1. Mo2P3 (space group C2/m): DFT (r2SCAN) a-axis lattice constant 12.78 Å, lattice parameter b 3.182 Å, unit cell dimension c 9.295 Å, mass density 6.094 g/cm3, average nearest-neighbor distance 2.377 Å, conventional-cell β 124.8 °
2. Pb2CoTeO6 (space group C2/m): DFT (r2SCAN) a-axis lattice constant 9.716 Å, lattice parameter b 5.672 Å, unit cell dimension c 5.777 Å
3. trigonal PtTiS4 (space group #164), Fe(Ti), substitution level 1/4: rev-vdW-DF2 a-axis lattice constant 3.480 Å, unit cell dimension c 10.52 Å, ⟨dNN⟩ (dopant site, 6-fold coordination) 2.349 Å, volumetric strain based on volume per atom -2.662 %
4. zinc orthosilicate-II, Ti(Si), substitution level 1/4: DFT (r2SCAN) a-axis lattice constant 7.034 Å, unit cell dimension c 6.565 Å, ⟨dNN⟩ (dopant site, 4-fold coordination) 1.820 Å, volumetric strain based on volume per atom 2.537 %